Computed values

Task: estimate the DFT (r2SCAN) result for the half-Heusler SnCuMg (331) surface.
Answer: surface energy per unit area 1.0 J m-2